Calculated properties

Q: What does r2SCAN+rVV10 give for a neutral N atom on Si's site in 2×1-reconstructed clean Si(001) surface at +3.0% biaxial in-plane strain (2.51 nm² cell) (remark: a bare dimer is flat rather than buckled in some state; a structure isn't fully relaxed; includes a rearrangement of the surface; on this stretched face a flat dimer may be lower)?
A: The bond-averaged d(N–host) for N in the surface atomic layer is 1.83 angstrom, the average length of the N–host bonds in the fourth atomic layer, in the trough between dimer rows is 1.85 angstrom and the mean nitrogen–host bond length in the fourth atomic layer under a dimer row is 1.83 angstrom.